Computed values

Na4Tl3AgO8 in C2/m; HSE06 hybrid DFT; calculated band gap E_g 2.06 eV
Pd3Ni3Mo in P63/m; r2SCAN meta-GGA; calculated band gap E_g 0.00 eV